When LiGeBO4 [I-4] is calculated with r2SCAN meta-GGA, the compression modulus is 98 GPa.
When Mg3CdS4 [Pmn2_1] is calculated with r2SCAN meta-GGA, the mass density is 2.79 g/cc, the decomposition energy (negative if stable) is 17 meV/atom and the atomization energy per atom is 3.70 eV atom⁻¹.
When RbLaF4 [Pnma] is calculated with r2SCAN meta-GGA, the net magnetic moment μ is 0.00 μ_B/atom.
When orthorhombic ZnSiN2 is calculated with r2SCAN meta-GGA, the volume is 10.3 Å³ per atom.
When LaMnGaO5(010) surface [Pbam] is calculated with r2SCAN+U, the specific surface energy is 1.20 J m⁻².
When BaMn2O4 [P2_1/m] is calculated with Boltzmann equation in the hybrid HSE06, the fractional contribution of the wave-like channel to κph at T = 300 K (BTE, HSE06 force constants) is 8.84 % and the average phonon linewidth-to-frequency ratio at 300 K from the Boltzmann transport equation with HSE06 is 3.19 %.
When L12 Pd3Sn [Pm-3m] is calculated with r2SCAN meta-GGA, the G is 62 GPa and the Young modulus is 165 GPa.
When BaNb4O6 [P4/mmm] is calculated with r2SCAN meta-GGA, the product λ⟨ω²⟩ of EPC constant and mean square phonon frequency in r2SCAN, with any SOC correction is 352 meV² and the logarithmic average phonon frequency ω_log is 29.5 meV.